[DFT-r2SCAN] underdense amorphous InGaZnO₄ of density 4.75 g/cm³, Zn atom (bonded to 4 O; 3.76 Å from the defect) at an O vacancy (charge 0; the missing O was bonded to 2 In and 1 Ga; nearest metals Ga at 1.4 Å, In at 1.7 Å, In at 2.3 Å, Ga at 3.3 Å and Zn at 3.8 Å) (remark: not checked against measurements; a learned potential made the glass; with the core hole its sign may differ): Zn 1s binding energy shift in the initial-state approximation, relative to the Zn mean in the pristine film = 0.56 eV, initial-state Zn 1s core-level shift (CLS) from the same atom's binding energy in the pristine structure = 0.15 eV
[CCSD(T)//ωB97X-D3(BJ)] the gas-phase ion-pair formation e⁻ + SiBr(OMe)2 → SiBr(OMe)⁻ + OCH3⁺ (rearranged) + e⁻ (remark: not checked against measurements): thermochemical threshold at 0 K = 9.46 eV
[r²SCAN+rVV10] Si(100) 2×1 with both atoms of every dimer bearing one Cl, etch step (*Si)2(*SiCl)Si• + BCl3(g) → (*Si)2(*SiCl)SiCl + BCl2(g) (the dangling bond taking Cl from BCl3), 1.18 nm² supercell (remark: this method missed its lab check on barriers; semilocal DFT tends to lower or remove radicals' barriers): E(TS) − E(adsorbed state) = 1.00 eV, energy of the TS referenced to the separated reactants = 0.70 eV, transition-state energy relative to the adsorbed products = 0.08 eV, overall activation energy with desorption included, taken as the largest climb from any state to a later one = 1.15 eV
[ωB97M-V//ωB97X-D3(BJ)] gaseous VF4, name: vanadium tetrafluoride (remark: not checked against measurements): vertical detachment energy (VDE) of the anion = 4.06 eV
[r²SCAN-D4//PBE0-D3(BJ)] gas-phase reaction GeMe3F → GeMe2F + Me: enthalpy of bond dissociation at 298 K = 315.2 kJ/mol
[LAK on r²SCAN geometries] amorphous In-Ga-Zn oxide (In:Ga:Zn = 2:1:1), In atom (bonded to 5 O at 2.06 to 2.17 Å), defect-free, quenched sample 1 (remark: such values missed their lab check, which had only other elements; a learned potential made the glass): ¹¹⁵In quadrupole coupling C_Q (eQV_zz/h) = -168 MHz
[transition-state theory on rev-vdW-DF2//r²SCAN+rVV10] clean Cu(111), HfCl4 adsorbed on a full inhibitor layer of trichloro(propyl)silane (bound by Si(nPr)Cl3 → SiC3H7Cl2* + Cl*; 2.0 per nm²), less one molecule per cell,, 1.48 nm² surface unit cell, gas-phase pressure of 10 Pa (remark: not checked against measurements; with estimated vibrations): log₁₀ of the equilibrium fractional surface coverage of the undissociated molecule at 250 °C, reactions excluded = -2.8
[RPBE at r²SCAN's lattice] C [Fd-3m], C self-interstitial adjacent to substitutional Si, q = -2, point group Cs: d_min(C–C) at the defect = 1.328 Å
[harmonic transition-state theory on RPBE//rev-vdW-DF2] SiH₃Cl* dissociation to SiH₂Cl* + H* on Si-terminated PtSi(011) (cell axes ordered b < a < c) (remark: the reactant is unbound in this method, so this means little): log10 of the forward rate constant in s⁻¹ at 200 °C = 8.2, log10 of the forward rate constant in s⁻¹ at 300 °C = 8.8, log10 of the forward rate constant in s⁻¹ at 400 °C = 9.2
[RPBE//rev-vdW-DF2] formation of Mo(HBr)(NH)Br₂* from Mo(NH₂)Br₃* on the Mo/N-terminated (001) surface of β-Mo₂N: activation energy (Ea) relative to the adsorbed reactant state = 2.65 eV
[optB88-vdW//rev-vdW-DF2] reaction CH₃C(C)C(CH₂)O* + O* → CH₃C(C)C(CH)O* + OH* on the Ru(0001) surface (remark: not checked against measurements): reaction energy relative to isolated adsorbed species, without coadsorbate interactions = 0.84 eV
[HSE06 on r²SCAN geometries] amorphous InGaZnO_x (In/Ga/Zn molar ratio 1/3/2), O atom (bonded to 1 In, 1 Ga and 1 Zn at 1.81 to 2.10 Å), non-defective cell, melt-quench realization 5 (remark: such values missed their lab check; a learned potential made the glass): ¹⁷O QCC (C_Q) = 4.61 MHz
[PBEsol on rescaled r²SCAN geometries (VASP)] BP [F-43m], Si substituting for B at the (111) coherent twin boundary, polar rotation twin boundary, defect charge +1, with respect to the same defect in the bulk on the lower-energy side (remark: not checked against measurements; uncertain by about 0.005 eV from the potential step across the fault): segregation energy E_seg (negative if favourable) in locally hexagonal stacking, 1.0 Å from the fault centre on the anion-face side = -0.047 eV, relative energy of the site with local cubic stacking 1.6 Å from the fault midplane on the cation-face side = 0.007 eV
[DFT-HSE06] Ta on Mo's site beside a vacancy of S in free-standing monolayer 2H-MoS2 (remark: such sites, shapes and spins missed their lab check): separation between the Ta atom and its closest neighbour, S, for q = +1 = 2.37 Å, atomic charge of Ta by Bader partitioning, total charge +1 = 1.78 e, N_↑ − N_↓ (q = 0) = 1 μ_B, separation between the Ta atom and its closest neighbour, S, for q = 0 = 2.40 Å, atomic charge of Ta by Bader partitioning, total charge 0 = 1.77 e, N_↑ − N_↓ (q = -1) = 0.0 μ_B
[DD-r²SCAN] zinc-blende GaP [F-43m], P-on-Ga antisite defect, energetically preferred configuration in each charge state (remark: not checked against measurements): lowest eigenvalue of the elastic dipole tensor in charge state +1, with the Fermi level at the VBM (positive for lattice expansion) = -2.9 eV, intermediate principal value of the force dipole tensor (elastic dipole, positive for dilation of the crystal) in the +1 charge state, EF at the valence band top = -2.9 eV, largest principal elastic dipole component, q = +1, Fermi level referenced to and set at the VBM (positive sign for lattice dilation) = 6.7 eV
[rev-vdW-DF2] H-transfer step from adsorbed RhHF₅ to the Rh(111) surface, RhHF₅* → RhF₅* + H* (remark: this method puts whole depositions too far uphill): reaction energy relative to isolated adsorbed species, without coadsorbate interactions = -0.88 eV
[r²SCAN + Boltzmann transport with a constant mean free path] Li₂AgSn [F-43m], after r2SCAN structural relaxation (remark: not checked against measurements): Δρ⊥/ρ0 (orbital, averaged over three axes, Bλ = 100 T·nm) = 0.64 %, Δρ⊥/ρ0 (orbital, averaged over three axes, Bλ = 1000 T·nm) = 22 %, orbital Δρ∥/ρ0 averaged over three axes at Bℓ = 100 T·nm = 0.58 %, orbital Δρ∥/ρ0 averaged over three axes at Bℓ = 1000 T·nm = 17 %
[r²SCAN + T-matrix and Boltzmann transport] B1 MgO, As atom occupying a Mg lattice site, charge state +3, free-carrier scattering neglected (remark: this method missed its lab check on dopants that give free carriers; the defect's scattering is probably a little low): lattice heat conductivity for 1 × 10¹⁷ defects per cubic centimetre at room temperature = 53.8 W m⁻¹ K⁻¹, kL (300 K, defect conc. 1e18 cm⁻³) = 53.5 W m⁻¹ K⁻¹, phononic thermal conductivity at room temperature with 1 × 10¹⁹ defects per cubic centimetre = 51.6 W m⁻¹ K⁻¹, κL at room temperature with 1 × 10²⁰ defects/cm³ = 39.8 W m⁻¹ K⁻¹, lattice thermal conductivity (LTC) with 1 × 10^21 defects/cm^3 at room temperature = 19.5 W m⁻¹ K⁻¹
[ωB97X-D3(BJ)] gaseous In(allyl)Me⁺, singlet, cation of: (allyl)(methyl)indium: smallest indium–carbon internuclear separation (central atom to ligand) = 2.085 Å, center-to-ligand d_max(In–C) = 3.602 Å, C-In-allyl angle = 146 degrees
[r²SCAN+rVV10] Ti-doped polar orthorhombic Hf₀.₅Zr₀.₅O₂ (Pca2₁) with Ti on 25% of cation sites, zero stress, one Hf₁₂Zr₁₂Ti₈O₆₄ special quasirandom structure (SQS) (remark: not checked against measurements): Hill-averaged bulk modulus = 137 GPa, VRH shear modulus = 93 GPa
[B2GP-PLYP-D3(BJ)//ωB97X-D3(BJ)] gas-phase dissociative ionization e⁻ + Ge(CH2tBu)Cl3 → Ge(CH2tBu)Cl2⁺ + Cl + 2 e⁻ (remark: not checked against measurements): thermochemical threshold at 0 K = 11.19 eV
[rev-vdW-DF2] CH₃N(C)CH₂CH₂N(C)CH₂ on Al/Co-terminated CoAl(110): adsorbate net charge from Bader charge analysis = -1.59 e, change in work function due to adsorption of one adsorbate per 0.91 nm² = -1.58 eV, highest harmonic wavenumber of the adsorbate = 3040 cm⁻¹
[optB88-vdW on rev-vdW-DF2 geometries] (-111) face of bare monoclinic HfO₂, ordered monolayer of the alcohol C12H26O (R-OH → RO* + H*, R = dodecyl, H* on a surface anion), 4.58 molecules per square nanometre, with 2 in the computational cell (remark: this kind of calculation missed its lab check; such changes were mostly too negative; protons moved, so the layer isn't quite the equation's product): coating-induced vacuum level shift without band bending = -1.66 eV
[PBE0-D3(BJ) on r²SCAN+rVV10 geometries] SiO₂ (amorphous, low density), one Kr atom, most stable site in a single supercell, center 3.5 Å from the nearest unperturbed host atom, shortest guest–host distance d(Kr–O) = 3.50 Å (remark: not checked against measurements; the glass is a bond-switching model): solution energy (relative to the free gas, negative if bound) = -0.33 eV
[DFT-r2SCAN] CuAl₂ [I4/mcm], interstitial-interstitial N–O complex, θ-phase structure, supercell of 96 sites, pair separation 4.42 Å, no shared host neighbors, N with 4 Al neighbors, O with 4 Al neighbors: V_rel(pair) − ΣV_rel(isolated defects) = 0.1 Å³, maximum displacement d_max of the host atoms = 0.30 Å, partial charge on nitrogen from Bader analysis = -2.41 e, nearest N–Al separation = 1.88 Å, partial charge on oxygen from Bader analysis = -1.83 e, nearest O–Al separation = 1.90 Å
[B2GP-PLYP-D3(BJ)//ωB97X-D3(BJ)] cleavage of the GaFCl–H bond in gas-phase GaHFCl (remark: not checked against measurements): bond dissociation energy D_0 = 3.26 eV
[ωB97M-V//r²SCAN+rVV10] InCl₃ adsorbed on bare wurtzite-phase ZnO(10-10), molecular adsorbate, areal density 0.75 nm⁻² (remark: not checked against measurements; counts from the monomer, though the vapour can be largely dimers): E_ads (negative for stable adsorption) = -3.60 eV
[DFT-r2SCAN] amorphous InGaZnO_x (In/Ga/Zn molar ratio 3/1/2), metal with a share of the trapped electrons at an O vacancy (charge 0) (remark: such values missed their lab check; a learned potential made the glass; some sites include a lasting rearrangement of the glass): magnitude of the ⁷¹Ga quadrupole coupling constant C_Q, averaged over 5 sites where the metal is Ga = 13.3 MHz, ⁷¹Ga nuclear quadrupole coupling constant C_Q (smallest absolute value, 5 sites with Ga in that position) = 9.8 MHz, magnitude of the strongest ⁷¹Ga NMR quadrupolar coupling C_Q among 5 such Ga sites = 19.9 MHz, 1σ variability of the ⁷¹Ga QCC magnitude (C_Q) among 5 Ga sites = 4.2 MHz
[RPBE] Mo self-diffusion along the Σ17 (530)[001] symmetric tilt grain boundary in bcc Mo (remark: the same calculation in r2SCAN missed its lab check): Q ∥ [001] (incl. any defect formation) = 2.13 eV, Q ∥ [3-50] (incl. any defect formation) = 2.27 eV
[DFT-HSE06] an adatom of In on free-standing monolayer h-BN (remark: the electrons may not be bound; a charge is only barely stable; such values missed their lab check): (-/0) CTL above the VBM = 5.60 eV, (0/-1) charge transition level relative to the vacuum level = -0.97 eV
[B3LYP-D4/C-PCM with no outer waters] aqueous-phase [Pb(C₂H₂N₃)(H₂O)₃]+, distorted seesaw, singlet, ligand bound by 1 ring N; ligand, in any protonation state: 1,2,4-triazole: highest ν_harm = 3829 cm⁻¹
[DFT-r2SCAN] Sc-doped wurtzite ZnO with Sc on 4.17% of cation sites and charge-compensating vacancies on 2.08% of cation sites, fully relaxed, one Zn₄₅Sc₂O₄₈ SQS, uniform switching through the layered hexagonal (P6_3/mmc) structure: half the switched polarization along c = 82.0 μC cm⁻²